ZnMg₃Te₄ (P4̄3m), (100)-oriented surface, terminated by half a plane of Mg over 2 Te | r2SCAN+rVV10 | outer atoms move out from slab middle (Mg): -2.54 Å
Sn3As2Se6 (P-3), (0001) surface, ending in Sn over 3 Se | r2SCAN+rVV10 | outer atoms move out from slab middle (Sn): -0.51 Å